Simulation summary

Q: What does r²SCAN give for orthorhombic Sr2ScRh3 in Immm, orthorhombic?
A: The calculated band gap is 0.00 eV.

Task: estimate the r²SCAN result for Ba3HfTi2O9 in Cm.
Answer: calculated band gap 2.71 eV

Q: What does HSE give for InAlS3 in P63mc?
A: The calculated band gap is 2.67 eV.

Task: estimate the HSE result for monoclinic Nb2O3Br4 in C2, monoclinic.
Answer: calculated band gap 2.87 eV

Q: What does r²SCAN+rVV10 give for rhombohedral zirconium monobromide in R-3m, rhombohedral?
A: The calculated band gap is 0.00 eV.

Q: What does an optimally tuned hybrid with spin-orbit coupling give for cubic ZnIr2Se4 in Fd-3m, cubic?
A: The calculated band gap is 1.24 eV.

Task: estimate the r²SCAN+rVV10 result for trigonal ordered In0.25Ga0.75Se in P3m1, trigonal.
Answer: calculated band gap 1.13 eV

Task: estimate the GGA-PBE result for trigonal ZrNiCuAs2 in P3m1, trigonal.
Answer: calculated band gap 0.00 eV

Q: What does r²SCAN give for trigonal YAuTe2 in P3m1, trigonal?
A: The calculated band gap is 0.78 eV.

Task: estimate the HSE result for cubic Ra2AlNbO6 in Fm-3m, cubic.
Answer: calculated band gap 4.44 eV

Task: estimate the HSE result for cubic Cs2CuSbCl6 in Fm-3m, cubic.
Answer: calculated band gap 1.66 eV
As measured, Cs2CuSbCl6 (double perovskite, Fm-3m) has an optical gap of 1.5 eV (film, 298 K, direct, UV-Vis Tauc plot).

Task: estimate the HSE result for cubic NaSrAlTeO6 in F-43m, cubic.
Answer: calculated band gap 3.20 eV

Q: What does r²SCAN give for hexagonal CsZr2Te3 in P-6m2, hexagonal?
A: The calculated band gap is 0.00 eV.

Q: What does HSE give for tetragonal LuCuOSe in P4/nmm, tetragonal?
A: The calculated band gap is 2.30 eV.

Task: estimate the r²SCAN result for Cs2ZnO2 in P21/c.
Answer: calculated band gap 2.38 eV

Q: What does HSE give for monoclinic Bi2CdO4 in C2/m, monoclinic?
A: The calculated band gap is 3.51 eV.